Calculated properties

Compound, Symmetry, Functional, States at the Fermi level [per eV per atom]
L12 MgAl3, -, r2SCAN, 0.33
Ir2Zn3Al8, Cmmm, r2SCAN, 0.33
BiPd2Te2, P6_3/mmc, r2SCAN+rVV10, 0.48
MgHfCo4, F-43m, r2SCAN, 1.20
ScTiN, Pnma, r2SCAN, 0.51
Y4In3Te8, C2/m, r2SCAN+rVV10, 0.47
Zr3IrCu2Al3, P-62m, r2SCAN, 0.73
CaCoCuGe2, I-4m2, r2SCAN, 0.46
Ta5Mo4Pt, P4/mmm, r2SCAN, 0.55
BaAuAlSn2, I4mm, r2SCAN, 0.35
Zr2CO, C2/c, r2SCAN, 0.30
ScNbC, Pmmn, r2SCAN, 0.30